Simulation summary

formula  symmetry  case  theory  remark  result
Al(N(CH₃)₂)3Br adsorbed on the Al/Sc-terminated Al₃Sc(111) surface  -  -  r2SCAN+rVV10//rev-vdW-DF2  the same calculation in rev-vdW-DF2 missed its lab check  formation energy relative to Al(s), HBr(g), CH₄(g), NH₃(g) and H₂(g) 1.78 eV
gaseous AlCl2(NHtBu)  -  name: (tert-butylamido)dichloroaluminium  r2SCAN-D4//ωB97X-D3(BJ)  not checked against measurements  adiabatic ionisation potential (AIP) 8.38 eV; adiabatic electron affinity 0.83 eV; vertical detachment energy of the anion 2.09 eV
an isolated pair of neutral Li and Be atoms  -  lowest electronic state found  scalar-relativistic r2SCAN  -  E(HOMO) at a distance of 1.2 Å -4.39 eV; E(HOMO) at a distance of 1.3 Å -4.01 eV; E(HOMO) at a distance of 1.4 Å -3.68 eV; E(HOMO) at a distance of 1.5 Å -3.41 eV; E(HOMO) at a distance of 1.6 Å -3.20 eV; E(HOMO) at a distance of 1.8 Å -2.91 eV
non-polar orthorhombic HfO₂ (space group Pbcn) co-doped with 3.12 cat.% Gd and 3.12 cat.% Ta  -  unstressed, disorder represented by a single Hf₃₀GdTaO₆₄ quasirandom cell  PBEsol  not checked against measurements  ΔE vs. Pca2_1 59.0 meV per formula unit
CH₃C(C)CC(CH₃)CHO* dissociation to CH₃C(C)CC(CH₃)CO* + H* at the (101̄1) surface of ruthenium  -  -  harmonic transition-state theory on RPBE//rev-vdW-DF2  -  log10 kf(200 °C) in s⁻¹ 12.4; log10 kf(300 °C) in s⁻¹ 12.6; log10 kf(400 °C) in s⁻¹ 12.7; log10 of the reverse rate coefficient in s⁻¹ per surface site at 300 °C, for unit coverages of the reacting species 7.2
elementary step CHCCHC* + O* → CCHCC* + OH* on Ir(211)  -  -  r2SCAN+rVV10//rev-vdW-DF2  not checked against measurements  energy of reaction with all species adsorbed separately 0.35 eV
tetragonal ZrO₂ (P42/nmc) whose O sites are 3.12% vacant, uncompensated  -  lattice-matched to the (001) plane of the polar phase at +2% biaxial strain, in its own lowest-energy orientation, Zr₃₂O₆₂ supercell  r2SCAN+rVV10  the cell is held, and may deform if free; the atoms moved further after the cell was relaxed, which leaves some stress  mean Z* of Zr 5.28 e; mean Z* of O -2.72 e
Σ61 (650)[001] symmetric tilt grain boundary in fcc Rh  -  -  RPBE  not checked against measurements; a lower structure may exist; may depend on the cell's size  W_sep (work of separation) 3.52 J/m^2
ZnMe2 adsorbed on a free monolayer of MoS2  -  coverage 0.72 per nm², intact  RPBE-D3//r2SCAN+rVV10  not checked against measurements  adsorption energy (negative if bound) -0.41 eV
amorphous oxide with a metal composition of In:Ga:Zn = 2:1:1  -  In atom (with a share of the trapped electrons; neighbours O at 2.13, 2.22, 2.26 and 2.29 Å; nearest metal In at 2.87 Å; 1.71 Å from the defect) at an O vacancy (charge 0; the missing O was bonded to 3 In; nearest metals In at 1.7 Å, In at 1.9 Å, In at 2.3 Å, In at 3.1 Å and Ga at 3.3 Å)  LAK ΔSCF on r2SCAN geometries  not checked against measurements; a learned potential made the glass  In 3d core-level shift (CLS) from the mean In binding energy in the pristine film -0.39 eV
gas-phase reaction AlH2(CH3O) → AlH3 + HCHO  -  -  PBE0-D3(BJ)  -  magnitude of the imaginary frequency at the transition state 356 cm⁻¹; length of the breaking C-H bond in the transition state 2.299 Å; length of the breaking Al-O bond in the transition state 2.018 Å; length of the forming Al-H bond in the transition state 1.636 Å
gas-phase reaction Ru(dmpd)2 + H2 → Ru(dmpd)H + Hdmpd  -  dmpd: 2,4-dimethylpentadienyl  ωB97M(2)//PBE0-D3(BJ)  not checked against measurements; far from the other functionals  298 K reaction enthalpy 264.6 kJ mol⁻¹
N adatom on Mo(321) precovered with 9.0 C atoms per nm²  -  1.11 nm² surface supercell  rev-vdW-DF2  the surface itself rearranges; the search may have missed a lower arrangement of the layer; may include a further rebuilding of the surface  nearest surface Mo distance from adsorbate N 1.85 Å
amorphous Ga-Zn oxide (Ga:Zn = 1:1)  -  O atom (neighbours Ga at 1.82 Å (which has 4 O), Zn at 1.97 Å (3 O), Zn at 1.98 Å (4 O); 2.76 Å from the defect) at interstitial H (charge -1; as H on metal; nearest metals Zn at 1.7 Å, Zn at 1.9 Å, Ga at 2.4 Å, Ga at 3.2 Å and Zn at 3.3 Å)  HSE06 on r2SCAN geometries  such values missed their lab check; a learned potential made the glass; usually not the lowest form at this charge  ¹⁷O QCC (C_Q) 4.04 MHz; EFG asymmetry parameter η 0.46
Y adatom on free-standing 1L 1H-TaS₂ with one top-face S atom exchanged for O  -  at the energy maximum along the penetration reaction coordinate  rev-vdW-DF2  -  Δz from the sheet mid-plane (positive upward) -0.86 Å; q_Bader(Y) 1.85 e; Hirshfeld moment on Y 0.00 Bohr magnetons; total magnetic moment 0 Bohr magnetons; d_min(Y–O) 2.29 Å; d_min(Y–S) 2.48 Å
amorphous InGaZnO4 of low density (4.75 g/cm³)  -  In atom (neighbours O at 2.04, 2.08, 2.19 and 2.28 Å; nearest metal Ga at 2.83 Å; 1.82 Å from the defect) with the most spin in its sphere at an O vacancy (charge +1; the missing O was bonded to 2 In and 1 Ga; nearest metals In at 1.8 Å, Ga at 2.0 Å, Zn at 3.0 Å, In at 3.1 Å and Ga at 3.4 Å)  HSE06 on r2SCAN geometries  a learned potential made the glass; this form is never the stable one in HSE06  s-like net spin within the atom's PAW radius 0.072 electrons; p contribution to the atom's net spin in its projector augmented-wave (PAW) sphere 0.077 electrons; d contribution to the atomic spin moment inside the PAW sphere 0.014 electrons
O vacancy with 2 added F atoms near the amorphous HfO₂/amorphous InGaZn₄O₇ interface  -  0.2 Å into the a-HfO₂ from interface 1  r2SCAN  one site in one model; shallow levels aren't counted  stable charge state q for any EF in the a-InGaZn₄O₇ gap 0.00 e
Si₀.₅Ge₀.₅(100)-(2×1):H (one H per dimer atom)  -  etch step (*Si)SiH3 + H(g) → *Si• + SiH4(g) (H• breaking the last Si-Si back bond; once the site has reacted with 2 H2), at a site with one Si that starts bonded to H at 1.48, H at 1.49, H at 1.49 and Si at 2.35 Å, whose 2.35 Å bond breaks, 1.22 nm² cell  r2SCAN+rVV10  may include the relief of strain in an etched pit; one random arrangement of the alloy  zero-point contribution to ΔE_rxn from separated reactants to separated products 0.15 eV
the aqueous equilibrium [Zr(OH)4(H2O)2] + NH3 ⇌ [Zr(NH3)(OH)4(H2O)] + H2O  -  -  ωB97M-V/C-PCM//B3LYP-D4 with no outer waters  not checked against measurements, and ωB97M-V/SMD's mean absolute error on binding constants is 8.1 log units  decimal logarithm of the equilibrium constant K at 25 °C 2.1
Al-doped antipolar orthorhombic Pbca ZrO₂ with 6.25% Al on the cation sites and 1.56% charge-compensating O vacancies on the O sites  -  film constrained in plane to the (001) net of the polar phase, biaxially strained by 0%, own lowest-energy orientation, alloy modeled by one Zr₃₀Al₂O₆₃ SQS  r2SCAN+rVV10  -  Bader charge of Al (average) 2.59 e; Bader charge of Zr (average) 2.69 e; Bader charge of O (average) -1.36 e
cubic BAs  F-43m  Y on B's site, neutral, Y relaxed off the site, like an interstitial beside a vacancy  PBEsol  from a small supercell, whose images affect the defect strongly  on-site IFC of Y (softest axis) 7.6 eV/Å²; intermediate principal value of the onsite force-constant tensor Φii of the yttrium atom 22.6 eV/Å²; on-site force constant of Y along the stiffest direction 22.6 eV/Å²
RuBr(CO)₂ + Br⁻ channel of DEA to gaseous RuBr₂(CO)₂  -  -  r2SCAN-D4//ωB97X-D3(BJ)  not checked against measurements  0 K thermochemical threshold energy -0.72 eV
gas-phase dissociation TiMe2 → TiMe + CH3  -  -  PBE0-D3(BJ)//ωB97X-D3(BJ)  not checked against measurements  ΔE_diss(0 K) 2.60 eV
ZrO₂:N in the monoclinic P21/c phase, N on 6.25% of the anion sublattice, compensating V_O on 3.12% of sites  -  Zr₃₂O₅₈N₄ periodic cell, no epitaxial constraint, relaxed lattice  r2SCAN+rVV10  not checked against measurements; the polar phase is strongly distorted; a more distorted form of the stress-free polar phase is lower  ΔE vs. Pca2_1 -52.5 meV per formula unit
Ta(NMe2)5 adsorbed on Si(110), with one H on each top Si atom  -  coverage 0.80 × 10¹⁴ cm⁻², molecular state  r2SCAN+rVV10  -  Bader net charge on the adsorbed molecule or its fragments -0.01 e; adsorbate-induced shift of the vacuum level -0.36 eV
gaseous AlH2(NHMe)  -  name: dihydrido(methylamido)aluminium  binary-encounter-Bethe (BEB) theory on Hartree-Fock orbitals with an ωB97M-V threshold  not checked against measurements  total electron-impact ionization cross section at 70 eV 9.05 Å²; total electron-impact ionization cross section at 100 eV 8.64 Å²; total electron-impact ionization cross section at 200 eV 6.66 Å²; total electron-impact ionization cross section at 500 eV 3.82 Å²; total electron-impact ionization cross section at 1000 eV 2.29 Å²
initially bare Cu(110), after adsorbing 11.2 I per nm²  -  reaction HI(g) → I(surface) + 1/2 H2(g), 0.72 nm² cell  rev-vdW-DF2//r2SCAN+rVV10  r2SCAN+rVV10 missed its lab check; a rebuilt layer, which a real surface needn't reach  ΔEr averaged over coverage from 0 to this value -1.18 eV
HfO₂ (polar orthorhombic, No. 29) doped with La and Nb on 6.25% and 6.25% of the cation sites respectively  -  unstressed, disorder represented by a single Hf₂₈La₂Nb₂O₆₄ quasirandom cell  r2SCAN+rVV10  -  mean static relative permittivity at constant strain 23.4; εaa(0) at fixed strain, a being the long axis 20.6; constant-strain static dielectric constant, b-axis component 25.6; static k value along the polar c axis at fixed strain 24.0
Yb-doped wurtzite AlN with Yb on 8.33% of cation sites  -  zero stress, one Al₄₄Yb₄N₄₈ SQS supercell, coherent switching path through the planar layered-hexagonal structure  r2SCAN+rVV10  -  average anion displacement relative to the cations 1.159 Å; effective charge per anion over the polarisation reversal path -2.98 e
amorphous oxide with a metal composition of In:Ga:Zn = 1:3:6  -  O atom (bonded to 1 Ga and 3 Zn; 2.73 Å from the defect) at an O vacancy (charge 0; the missing O was bonded to 1 Ga and 3 Zn; nearest metals Zn at 1.5 Å, Zn at 1.6 Å, Zn at 1.9 Å, Ga at 2.6 Å and Zn at 3.1 Å)  r2SCAN  such values missed their lab check; a learned potential made the glass; includes a lasting rearrangement of the glass  ¹⁷O QCC (C_Q) -3.26 MHz; EFG asymmetry parameter η 0.63
rutile TiO₂:Be (1 Be_Ti + 1 Be_i per 8 f.u.)  -  lowest-energy arrangement identified, unstressed, P1, a ≤ b in the ideal rutile setting, single-domain constant-strain response at 0 K  r2SCAN+rVV10 with PBEsol's Born charges and ε∞  this method missed its lab check; the rutile cell is partly reconstructed; seems to include a switch that may be irreversible; the cell is polar, so this may be a frozen ferroelectric's response; undoped rutile TiO2 comes out much too soft  secant permittivity along b between ±1 MV/cm 261; induced polarization along b at 1 MV/cm (stiffer sense) 18.10 μC/cm2; dielectric energy density at 1 MV/cm applied in the less easily polarised sense of the b axis 7.61 J/cm³; induced polarisation along the b axis at 1 MV/cm (softer polarity) 27.90 μC/cm2; energy-storage density W at E = 1 MV/cm (E ∥ b, softer polarity) 7.52 J/cm³
GaN  -  defect pair of substitutional B on the Ga site and substitutional F on the N site, charge +2, Cs symmetry, local vibrational mode: the 2nd highest of 9  RPBE at r2SCAN's lattice  -  harm. freq. 943 cm⁻¹